[r2SCAN meta-GGA] rhombohedral Ba-Ir compound BaIr (No. 166): magnetization M = 0.4 μ_B/atom
[G₀W₀@r2SCAN (with r2SCAN's spin-orbit coupling added)] orthorhombic LiGe2N3 (No. 36): calculated Eg^dir (G0W0+SOC) = 4.78 eV, calculated minimum direct gap minus fundamental gap from G0W0 with spin-orbit coupling = 0.00 eV